When Ba5(AsO4)3S [P2_1/m, No. 11] is calculated with r2SCAN meta-GGA, the modulus of rigidity is 26.6 GPa, the Young's modulus is 69.5 GPa, the Poisson's ratio (μ) is 0.31, the crystallographic density Dx is 4.99 g/cm3, the K is 58.4 GPa and the universal anisotropic index is 0.13. When CaCo2Si3 [Cmcm, No. 63] is calculated with r2SCAN meta-GGA, the modulus of rigidity is 77.4 GPa, the Young's modulus is 197 GPa, the Poisson's ratio (μ) is 0.27, the crystallographic density Dx is 4.72 g/cm3, the K is 143 GPa and the universal anisotropic index is 0.28. When IrAuIn4 [P4/mmm, No. 123] is calculated with r2SCAN meta-GGA, the modulus of rigidity is 29.0 GPa, the Young's modulus is 79.0 GPa, the Poisson's ratio (μ) is 0.36, the crystallographic density Dx is 10.5 g/cm3, the K is 96.4 GPa and the universal anisotropic index is 0.03. When RhSbTe [P213] is calculated with r2SCAN meta-GGA, the modulus of rigidity is 72.7 GPa, the Young's modulus is 180 GPa, the Poisson's ratio (μ) is 0.24, the crystallographic density Dx is 8.73 g/cm3, the K is 113 GPa and the universal anisotropic index is 0.18. Experimentally, RhSbTe (pyrite type) has a density of 8.96 g/cm³ (298 K, X-ray density).